Formula	Case	Method	Remark	Result
hydroxylated α-cristobalite SiO2(101) (single silanols, 4.9 OH/nm²)	band of the Hf-O stretch of O bonded to Ga and Hf (mixed with the Ga-O stretch of O bonded to Ga and Hf; one mode per cell) at the reacting site after the step Ga-O-H* + HfCl4 → Ga-O-HfCl3* + HCl (earlier: GaMe3 binds at O-H and loses Me as CH4, then H2O replaces the grafted group's Me with OH, releasing CH4 (twice)), 1.6 nm² supercell	rev-vdW-DF2	not checked against measurements; the product may have lower forms	infrared intensity (per cell, field normal to the surface) 130 km/mol
otherwise H-terminated Si(001)-2×1	band of the antisymmetric deformation of GeH3 bonded to Ge (2 modes per cell) at the reacting site after the step Ge2H6(g) → Ge2H5* + H* (at the two atoms of one dimer (bare Si and bare Ge)), 2.4 nm² supercell	DFT-PBEsol	not checked against measurements; the product may have lower forms; rough, from few k-points	infrared intensity (per cell, summed over both in-plane directions) 48 km/mol